First-principles data

Q: What does N12 give for cubic IrPdCuAl intermetallic (#216)?
A: The electronic DOS in a window of about ±0.2 eV centered on the Fermi energy is 0.357 states/eV per atom, the avg. Fermi velocity v$_F$ is 5.726 10⁵ m/s, the G$_{Hill}$ is 72.92 GPa, the aggregate Young's modulus Y (VRH) is 195.2 GPa, the stiffness matrix element C11 is 256.5 GPa and the stiffness matrix element C12 is 174.0 GPa.

Q: What does PBEsol give for ThSi2-type yttrium disilicide (+1% (001) biaxial strain)?
A: The electronic DOS in a window of about ±0.2 eV centered on the Fermi energy is 0.436 states/eV per atom, the energy relative to the unstrained structure is 0.784 meV per atom and the ⟨σ$_∥$⟩ (tension positive) is 0.874 GPa.